First-principles data

formula, space group, measured, theory, result
BeF₂, P4₂/nmc, "BeF2 (amorphous, vitreous): density 2 g/cm³; BeF2 (phase not stated): cohesive energy 1502 kJ/mol (atomization energy of the solid, per formula unit)", r²SCAN+rVV10, density 2.84 g/cm³; energy above competing phases 87 meV/atom; cohesive energy 5.32 eV/atom
CaB₂O₄, Pbcn, density 2.7 g/cm³ (orthorhombic), r2SCAN, density 2.72 g/cm³; cohesive energy 6.58 eV/atom
ScAuO₂, R-3m, -, r²SCAN+rVV10, density 8.33 g/cm³; cohesive energy 5.89 eV/atom
NbTlI₃Br₂Cl, Cc, -, r²SCAN+rVV10, density 5.14 g/cm³; energy above competing phases 14 meV/atom; cohesive energy 3.09 eV/atom
NbSc₃N₄, Pm-3m, -, r2SCAN, density 5.34 g/cm³; energy above competing phases 52 meV/atom; cohesive energy 6.68 eV/atom; states at Fermi level 0.20 per eV per atom
WFeBiO₆, Pna2₁, -, r²SCAN+U, density 8.19 g/cm³
SnPbTe₂, R-3m, -, r²SCAN+rVV10, density 7.32 g/cm³; cohesive energy 3.28 eV/atom
Cr₅O₁₂, Pbcn, -, r²SCAN+U, density 3.71 g/cm³